Computed values

Calculations on the CrB-type manganese monoboride(100) surface (5.8 Å film) with PBEsol yield a surface energy of 3.91 J/m².

Calculations on Ti2B in No. 12 with r²SCAN yield a volume of 13.0 Å³ per atom.

Calculations on a neutral W-on-Nb antisite in ZrNbW2N4 in P-6m2 (32-atom cell) with PBEsol yield a density of states within about 0.4 eV of the Fermi level of 0.320 states/eV per atom.

Calculations on a neutral Mo-site vacancy (V_Mo) in MoCoGe4 in No. 26 (24-atom cell, from the pure elements) with r²SCAN yield a formation energy of 1.65 eV.

Calculations on an Al atom occupying a B lattice site (Al_B) (3-fold site) in YNiB4 in No. 139 (1 in 16) with PBEsol yield a density of states within about 0.4 eV of the Fermi level of 0.266 states/eV per atom.

With r2SCAN+SOC, we obtain for Pt substituting for Zr (6-fold site) in hexagonal ZrO in P-62m (1 in 27) a density of states within about 0.4 eV of the Fermi level of 0.218 states/eV per atom.

With mBEEF, we obtain for a Te atom occupying a Br lattice site (Te_Br) (site 1 of 2) in Cs4AuBr3 in No. 65 (1 in 12) a calculated widest gap near the Fermi level of 2.765 eV and a calculated gap between filled and empty levels of 0.552 eV.

Calculations on Ga6AlAs4Sb3 in No. 1 with r2SCAN+D3(BJ)-ATM yield a calculated widest gap near the Fermi level of 0.739 eV and a calculated gap between filled and empty levels of 0.739 eV.